Compound & Symmetry & Case & Functional & Result & experimental value \\
\hline
MgCo4Al8 & I4/mmm & - & r2SCAN & spectral reflectance R(λ) at 450 nm 47 %; spectral reflectance R(λ) at 550 nm 41 %; spectral reflectance R(λ) at 633 nm 49 %; spectral reflectance R(λ) at 650 nm 51 % & - \\
Er3SiO4(SeO3)2F & Pnna & - & r2SCAN shifted to the HSE06 gap & static index of refraction (electronic only) 1.81; high-frequency dielectric constant 3.28; n(589 nm) 1.83; long-wavelength refractive-index anisotropy 0.080; birefringence Δn at 589 nm 0.085; Abbe coefficient 47 & - \\
NiCo3Se4 & P-43m, cubic & - & r2SCAN & largest sphere-integrated spin magnetic moment 2.11 μ_B & - \\
LaNi9Si4 & I4/mcm, tetragonal & - & r2SCAN & optical dielectric constant (real part, 633 nm) -1.9; imaginary dielectric function ε_2(633 nm) 14 & - \\
SrPt2Al & R-3m, rhombohedral & - & r2SCAN & optical dielectric constant (real part, 633 nm) -7.1; imaginary dielectric function ε_2(633 nm) 12 & - \\
ZnNi2AsO6 & P1 & - & HSE06 & computed VBM–CBM gap 2.15 eV & - \\
Ba2Zn3Sn5 & Ibam & - & r2SCAN & occupation n_5p per Ba atom 6.0; Ba 5p-band center vs. E_F (occupied states) -14.29 eV; occupation n_3d per Zn atom 10; Zn 3d-band center vs. E_F (occupied states) -7.73 eV; occupation n_5s per Sn atom 1.7; Sn 5s-band center vs. E_F (occupied states) -7.39 eV & - \\
Li4Lu2O5 & Cmmm, orthorhombic & - & r2SCAN & average partial charge on lithium by Bader partitioning 0.90 e; average partial charge on lutetium by Bader partitioning 2.13 e; average partial charge on oxygen by Bader partitioning -1.57 e & - \\
MnRuRhSb & F-43m, cubic & - & r2SCAN & unscreened Drude plasma frequency ħω_p 4.07 eV; lowest plasmon energy ħω_pl 18.17 eV; solar absorptivity of the opaque material 52 %; luminous transmittance T_lum for a 10 nm thin film 28 %; mean ε2 over 800–2500 nm (interband only, no Drude term) 16 & - \\
LiTlCaF6 & P4_2nm, tetragonal & - & r2SCAN & heat of formation -2.97 eV per atom & - \\
MgPd12In3 & P4/mmm, tetragonal & - & r2SCAN & unscreened Drude plasma frequency ħω_p 4.62 eV; minimum unscreened plasma energy over polarizations 4.10 eV; plasmonic FOM (−Re ε/Im ε) at 633 nm 0.30; solar absorptivity of the opaque material 35 %; luminous transmittance T_lum for a 10 nm thin film 20 %; hyperbolic spectral bandwidth Δ(ħω) 0.00 eV & - \\
Ho2O2Se & P-3m1 & - & r2SCAN & electric field gradient V_zz at O -1.92 ×10²¹ V/m²; O-site field-gradient asymmetry parameter 0.00; size of the O NMR quadrupolar coupling C_Q 1.19 MHz; highest NQR transition frequency for O 0.357 MHz; electric field gradient V_zz at Se 6.57 ×10²¹ V/m²; Se-site field-gradient asymmetry parameter 0.00 & - \\
orthorhombic barium cerate & Pnma, orthorhombic & - & r2SCAN & shear modulus μ 50.7 GPa; modulus of elasticity in tension 133 GPa; Poisson ratio (ν) 0.31; density ρ 6.30 g cm⁻³; bulk modulus 120 GPa; universal elastic anisotropy (A_U) 0.03 & density = 6.355 g/cm³ (perovskite type, X-ray cell volume) \\
HfTi6Sn6 & P6/mmm, hexagonal & 119Sn Mössbauer effect & r2SCAN & mean isomer shift δ with respect to CaSnO3 or SnO2 1.86 mm/s & - \\
europium dicarbide (EuC2) & C2/c, monoclinic & 151Eu Mössbauer effect & r2SCAN & isomeric shift of Eu referred to EuF3 -8.5 mm/s; Eu quadrupole interaction eQV_zz 9.22 mm/s; electric field gradient V_zz at Eu 7.33 ×10²¹ V/m²; Eu-site field-gradient asymmetry parameter 0.36 & - \\
Zr4MnZn3 & P4/mmm & - & r2SCAN & C11 130 GPa; C12 96.2 GPa; C13 84.6 GPa; C33 122 GPa; C44 67.3 GPa; C66 69.7 GPa & - \\
LiNH2SO3 & Pca2_1, orthorhombic & - & r2SCAN & C44 15.5 GPa; C55 9.4 GPa; C66 8.6 GPa & - \\
Cs2ThBr4Cl2 & C2/m, monoclinic & - & r2SCAN+rVV10 & occupation n_5p per Cs atom 6.0; band center ε_5p − E_VBM of occupied Cs states -6.35 eV; occupation n_6d per Th atom 2.1; occupation n_5f per Th atom 0.6; band center ε_5f − E_VBM of occupied Th states -0.84 eV; occupation n_4p per Br atom 5.5 & - \\
CrRh7 & Fm-3m, cubic & - & r2SCAN & avg. Bader vol. (Cr) 9.6 Å3; avg. Bader vol. (Rh) 14.2 Å3 & - \\
MgMnSi4O10 & P4/ncc, tetragonal & - & HSE06 & highest Mn on-site moment magnitude within atom-centered spheres 4.22 μ_B & - \\
La2CoIn8 & P4/mmm, tetragonal & - & r2SCAN & C11 103 GPa; C12 32.9 GPa; C13 37.5 GPa; C33 110 GPa; C44 31.7 GPa; C66 42.5 GPa & - \\
Na6CdBr6Cl2 & Fm-3m, cubic & - & r2SCAN+rVV10 & DOS effective mass m_d* of the conduction band 0.42 m0; CB effective density of states at 300 K 6.9e+18 cm⁻³; energy separation to the next conduction band 1.65 eV; hole effective mass m_p* 2.7 m0; m_dh* 9.2 m0; valence-band effective DOS at 300 K 6.9e+20 cm⁻³ & - \\
SnBr2 & P63/m & - & r2SCAN+rVV10 & Pugh's ductility index (B/G) 1.53; longitudinal wave speed c_L 2.44 km s⁻¹; transverse speed of sound 1.44 km s⁻¹; average sound velocity 1.60 km s⁻¹; Θ_D 150 K; amorphous limit of the lattice thermal conductivity 0.30 W m-1 K-1 & - \\
ZnSnAsP & I2_12_12_1, orthorhombic & 119Sn Mössbauer effect & r2SCAN & Sn isomer shift relative to CaSnO3 or SnO2 1.73 mm/s; Sn quadrupole splitting 0.13 mm/s; electric field gradient V_zz at Sn -1.54 ×10²¹ V/m²; Sn-site field-gradient asymmetry parameter 0.54 & - \\